Calculated properties

Ag2BiCuSe4 (No. 82)
functional: DFT (r2SCAN)
ratio of the second-largest to the largest principal plasma energy: 1
solar absorption efficiency of a flat surface: 68 %
visible light transmittance of a film 10 nm thick: 69 %
localised surface plasmon Q factor (−ε1/ε2) for 633 nm light: 0.00
reflectance R at λ = 633 nm: 22 %
reflectance contrast between polarisations at 633 nm: 1 points

HoGeSi (No. 63)
functional: DFT (r2SCAN)
ratio of the second-largest to the largest principal plasma energy: 0.90
solar absorption efficiency of a flat surface: 40 %
visible light transmittance of a film 200 nm thick: 0.00 %
localised surface plasmon Q factor (−ε1/ε2) for 555 nm light: 0.09
reflectance R at λ = 555 nm: 49 %
reflectance contrast between polarisations at 555 nm: 19 points

YTh3 (Pm-3m)
functional: r2SCAN+rVV10
ratio of the second-largest to the largest principal plasma energy: 1
solar absorption efficiency of a flat surface: 25 %
visible light transmittance of a film 10 nm thick: 11 %
localised surface plasmon Q factor (−ε1/ε2) for 633 nm light: 0.33
reflectance R at λ = 633 nm: 69 %
reflectance contrast between polarisations at 633 nm: 0 points

Si2Te (No. 63)
functional: r2SCAN+D4
remark: only rough, in a semimetal
ratio of the second-largest to the largest principal plasma energy: 0.43

Hf4ZrC4 (No. 87)
functional: DFT (r2SCAN)
ratio of the second-largest to the largest principal plasma energy: 1
solar absorption efficiency of a flat surface: 52 %
visible light transmittance of a film 10 nm thick: 28 %
localised surface plasmon Q factor (−ε1/ε2) for 633 nm light: 0.00
reflectance R at λ = 633 nm: 49 %
reflectance contrast between polarisations at 633 nm: 14 points

Zr2Zn (I4/mmm)
functional: DFT (r2SCAN)
ratio of the second-largest to the largest principal plasma energy: 1
solar absorption efficiency of a flat surface: 43 %
visible light transmittance of a film 10 nm thick: 20 %
localised surface plasmon Q factor (−ε1/ε2) for 633 nm light: 0.00
reflectance R at λ = 633 nm: 56 %
reflectance contrast between polarisations at 633 nm: 3 points

InSnBi (Pnma)
functional: r2SCAN+rVV10
ratio of the second-largest to the largest principal plasma energy: 0.90
solar absorption efficiency of a flat surface: 18 %
visible light transmittance of a film 200 nm thick: 0.00 %
localised surface plasmon Q factor (−ε1/ε2) for 555 nm light: 1.35
reflectance R at λ = 555 nm: 81 %
reflectance contrast between polarisations at 555 nm: 1 points

Y4BSe3 (No. 65)
functional: DFT (r2SCAN)
ratio of the second-largest to the largest principal plasma energy: 0.96
solar absorption efficiency of a flat surface: 64 %
visible light transmittance of a film 10 nm thick: 60 %
localised surface plasmon Q factor (−ε1/ε2) for 633 nm light: 0.00
reflectance R at λ = 633 nm: 33 %
reflectance contrast between polarisations at 633 nm: 6 points

Ta2NiB2 (Immm)
functional: DFT (r2SCAN)
ratio of the second-largest to the largest principal plasma energy: 0.84
solar absorption efficiency of a flat surface: 45 %
visible light transmittance of a film 10 nm thick: 28 %
localised surface plasmon Q factor (−ε1/ε2) for 633 nm light: 0.00
reflectance R at λ = 633 nm: 50 %
reflectance contrast between polarisations at 633 nm: 6 points

Ca3ZnSi2 (No. 11)
functional: DFT (r2SCAN)
remark: only rough, in a semimetal
ratio of the second-largest to the largest principal plasma energy: 0.74

Nd2Zn6Ge3 (P-62m)
functional: DFT (r2SCAN)
ratio of the second-largest to the largest principal plasma energy: 0.78
solar absorption efficiency of a flat surface: 43 %
visible light transmittance of a film 10 nm thick: 10 %
localised surface plasmon Q factor (−ε1/ε2) for 633 nm light: 0.00
reflectance R at λ = 633 nm: 60 %
reflectance contrast between polarisations at 633 nm: 7 points

Ti3SnO (No. 221)
functional: DFT (r2SCAN)
ratio of the second-largest to the largest principal plasma energy: 1
solar absorption efficiency of a flat surface: 42 %
visible light transmittance of a film 10 nm thick: 29 %
localised surface plasmon Q factor (−ε1/ε2) for 633 nm light: 0.48
reflectance R at λ = 633 nm: 63 %
reflectance contrast between polarisations at 633 nm: 0 points

CuAsTe (Pnma)
functional: r2SCAN+rVV10
ratio of the second-largest to the largest principal plasma energy: 0.90
solar absorption efficiency of a flat surface: 59 %

LiCa2Ga3 (No. 8)
functional: DFT (r2SCAN)
ratio of the second-largest to the largest principal plasma energy: 0.93
solar absorption efficiency of a flat surface: 45 %
visible light transmittance of a film 10 nm thick: 23 %
localised surface plasmon Q factor (−ε1/ε2) for 633 nm light: 0.00
reflectance R at λ = 633 nm: 56 %
reflectance contrast between polarisations at 633 nm: 6 points

Co3Ni5 (No. 10)
functional: DFT (r2SCAN)
ratio of the second-largest to the largest principal plasma energy: 0.95
solar absorption efficiency of a flat surface: 28 %
visible light transmittance of a film 10 nm thick: 18 %
localised surface plasmon Q factor (−ε1/ε2) for 633 nm light: 0.45
reflectance R at λ = 633 nm: 66 %
reflectance contrast between polarisations at 633 nm: 2 points

Sc2N (Fd-3m)
functional: r2SCAN+rVV10
ratio of the second-largest to the largest principal plasma energy: 1
solar absorption efficiency of a flat surface: 56 %
visible light transmittance of a film 10 nm thick: 42 %
localised surface plasmon Q factor (−ε1/ε2) for 633 nm light: 0.00
reflectance R at λ = 633 nm: 44 %
reflectance contrast between polarisations at 633 nm: 0 points